Within r2SCAN+rVV10//rev-vdW-DF2, the elementary step Si3H8* → SiH3SiH2SiH2* + H* on the Si termination of tetragonal WSi2(112) at 8.0 nm⁻² Cl precoverage (1.24 nm² cell) (remark: the same calculation in rev-vdW-DF2 missed its lab check on clean surfaces' barriers; the surface itself rearranges; the layer rearranges into a lower form than its reference; the layer has a lower arrangement that the search missed; counts from the reactant's rearranged layer; the top may be too high, as its layer is in a higher form than the reactant's; may include a further rebuilding of the surface) is found to have a forward activation barrier from the adsorbed reactant of 0.82 eV.
the fragmentation of surface-bound Ni(CO)4 into surface-bound Ni(CO)3 and CO on silicon-terminated NiSi2(111) with 15.6 predeposited silicon atoms per square nanometer (1.15 nm² cell) was studied in rev-vdW-DF2 (remark: this method missed its lab check on clean surfaces' barriers), where its forward activation barrier from the adsorbed reactant equals 0.63 eV, its transition-state energy relative to the separately adsorbed products equals 0.53 eV and its E_TS relative to the gas-phase reactant equals 0.33 eV.
splitting of Ti(CH3)Cl2* into TiCl2* + CH3* on the mixed silicon/titanium-terminated Ti5Si3(0001) surface was studied in rev-vdW-DF2 (remark: this method missed its lab check; the program warned about an electronic state), where its forward activation barrier from the adsorbed reactant equals 0.58 eV.
the surface reaction Ta(CH3)3Cl2_ad → Ta(CH3)3Cl_ad + Cl_ad on Al-terminated Al3Ta(110) in the presence of 17.9 coadsorbed Ta per nm² (1.4 nm² cell) was studied in optB88-vdW//rev-vdW-DF2 (remark: the same calculation in rev-vdW-DF2 missed its lab check on clean surfaces' barriers; it may split as it lands), where its forward activation barrier from the adsorbed reactant equals 0.20 eV.
the reaction AlH2(acac)* → AlH2* + acac* on Al-terminated Ni2Al3(10-11) (acac: acetylacetonate) was studied in r2SCAN+rVV10//rev-vdW-DF2 (remark: the same calculation in rev-vdW-DF2 missed its lab check; a bond is so stretched that an adsorbate may be little more than its pieces; the saddle has no imaginary mode on a rigid slab; the barrier may be far too high, as the path may not begin at the reactant's lowest pose), where its forward activation barrier from the adsorbed reactant equals 0.98 eV.
Within r2SCAN+rVV10//rev-vdW-DF2, N2H4* → NH2NH* + H* on Ru(0001) precovered with 11.8 F/nm² (1.02 nm² cell) (remark: the same calculation in rev-vdW-DF2 missed its lab check on clean surfaces' barriers; the barrier may be too high, as the path starts above the reactants' lowest state) is found to have a forward activation barrier from the adsorbed reactant of 2.49 eV, a transition-state energy relative to the separately adsorbed products of 1.41 eV and a change in transition-state energy from the clean surface, with both energies relative to the gas of 0.21 eV.
Within RPBE//rev-vdW-DF2, the reaction Al(CH3)F2* → Al(CH3)F* + F* on Pt(111) (remark: a bond is so stretched that an adsorbate may be little more than its pieces; the top lies below the separated reactants or products) is found to have a forward activation barrier from the adsorbed reactant of 1.47 eV.
CHOH* → HCO* + H* on the Si/Ti-terminated C54-TiSi2(131) surface (lattice parameters a < b < c) was studied in RPBE//rev-vdW-DF2, where its forward activation barrier from the adsorbed reactant equals 0.56 eV.
the reaction HI* → H* + I* on Si-terminated Mo5Si3(110) was studied in optB88-vdW//rev-vdW-DF2 (remark: the same calculation in rev-vdW-DF2 missed its lab check), where its forward activation barrier from the adsorbed reactant equals 0.08 eV and its E_TS relative to the gas-phase reactant equals -0.40 eV.
Within rev-vdW-DF2, the surface reaction RhCl3* → RhCl2* + Cl* on RhAl (110), Al/Rh-terminated, carrying 5.9 Cl per nm² beforehand (1.01 nm² cell) (remark: this method missed its lab check on clean surfaces' barriers; an adsorbed state may be short-lived; the saddle has no imaginary mode on a rigid slab) is found to have a forward activation barrier from the adsorbed reactant of 0.06 eV.
the reaction iPr-amd* → CH3CH(CH3)NC(CH3)NC(CH3)CH3* + H* on Al-terminated NiAl(100) (iPr-amd: N,N'-diisopropylacetamidinate) was studied in rev-vdW-DF2 (remark: this method missed its lab check), where its forward activation barrier from the adsorbed reactant equals 0.63 eV.
Within optB88-vdW//rev-vdW-DF2, the reaction HfCp(NH)Cl3* → HfCpCl3* + NH* on Hf/N-terminated HfN(100) (remark: the same calculation in rev-vdW-DF2 missed its lab check) is found to have a forward activation barrier from the adsorbed reactant of 2.02 eV.